Simulation summary

crystal	symmetry	theory	G [GPa]	elastic modulus [GPa]	experiment
KNi2Si2	I4/mmm, tetragonal	DFT-r2SCAN	20	50	-
YCdScTe4	Imma, orthorhombic	r2SCAN+rVV10	15	41	-
Dy6Ni16Si7	Fm-3m, cubic	DFT-r2SCAN	73	190	-
Hf8Ga3Ge11BiTe	Amm2, orthorhombic	DFT-r2SCAN	73	179	-
villiaumite (sodium fluoride)	-	r2SCAN+rVV10	37	91	shear modulus 31 GPa (cubic, polycrystal, 293 K), Young's modulus 76 GPa
Mg12SbTe10I	P-4m2, tetragonal	r2SCAN+rVV10	13	34	-
Ag3SnGe4P6	I-42m, tetragonal	DFT-r2SCAN	36	93	-
Rb2CdZnH2Te2	P21/m	r2SCAN+rVV10	8	19	-
Mg2Al2S5	P-3m1, trigonal	r2SCAN+rVV10	27	67	-
Ta5O8	P4/m, tetragonal	r2SCAN+rVV10	83	220	-
Er2ScNi2	R-3, rhombohedral	DFT-r2SCAN	10	29	-
NiTi11O24	Cmmm, orthorhombic	r2SCAN+U	118	302	-
Tb3InSe6	Pnnm, orthorhombic	DFT-r2SCAN	35	90	-
Y3AlO6	R-3	DFT-r2SCAN	71	185	-
NaMn3Ti2Ta2O12	P-1	DFT-r2SCAN	97	250	-
copper metavanadate	P-1, triclinic	r2SCAN+U	42	104	-